According to r²SCAN+U, MgMn2(PO4)2 (Amm2) has a heat of formation of -2.52 eV/atom. At the DFT-r2SCAN level, BaZnGa (Imm2, no. 44) shows a heat of formation of -0.37 eV/atom. At the DFT-r2SCAN level, GdPd2Ge (Pnma) shows a heat of formation of -0.90 eV/atom. According to r²SCAN+U+rVV10, Rb3Cu2NiBr8 (P21/m) has a heat of formation of -1.09 eV/atom. At the DFT-r2SCAN level, La5Ir3Ga2 (I213, no. 199) shows a heat of formation of -0.80 eV/atom. According to r²SCAN+rVV10, LiSr3Bi2H (Pnma, no. 62) has a heat of formation of -1.02 eV/atom. According to DFT-r2SCAN, FeRh4CuGa2 (P4/mmm, no. 123) has a heat of formation of -0.51 eV/atom. According to r²SCAN+rVV10, Tl3Ag2PaSe6 (C2/m, no. 12) has a heat of formation of -0.63 eV/atom.